HSE06 run on LiHf2ZrRu2Ir3Al2Si [P3m1] finished: HSE06 bulk modulus = 212 GPa, shear modulus calculated with the HSE06 hybrid functional = 117 GPa, E (HSE06) = 296 GPa
HSE06 run on Be2GeSiN4 [I-42m] finished: HSE06 bulk modulus = 235 GPa, shear modulus calculated with the HSE06 hybrid functional = 176 GPa, E (HSE06) = 422 GPa